Task: estimate the r2SCAN+SOC result for cubic manganese aluminum (MnAl) [Pm3̄m, #221].
Answer: net magnetic moment 1.60 μB per atom

Q: What does GGA-PBEsol give for monoclinic potassium tetrachloroplumbate(II) (K₂PbCl₄) [C2/m, #12] (+1.6% biaxial strain in the (001) plane)?
A: The volume is 31.1 Å³ per atom.

Q: What does PET-OMat-S (machine-learned potential) give for monoclinic Mo₂Ir₃Co₃ [Pm, #6]?
A: The lowest optical phonon at the zone centre (negative if imaginary) is 91.31 cm⁻¹.

Q: What does MACE-MPA-0 (machine-learned potential) give for rhombohedral W₃Ru₂ [R3̄m, #166]?
A: The volume is 15.5 Å³ per atom.